Benchmark for KDyO2 (R-3m)

Lattice constant c. In the lab it is 18.57 Å (α-NaFeO2 type, X-ray powder diffraction). Calculations give 18.46 Å with DFT (PBEsol).

Lattice constant a. Experiment gives 3.47 Å (α-NaFeO2 type, X-ray powder diffraction). Calculations give 3.44 Å with DFT (PBEsol).

Density. Measurements give 6.01 g/cm³ (α-NaFeO2 type, X-ray density). Calculations give 6.09 g/cm³ with optB86b-vdW, 6.04 g/cm³ with hybrid DFT (HSE06), 6.07 g/cm³ with DFT (r2SCAN) and 6.149 g/cm³ with DFT (PBEsol).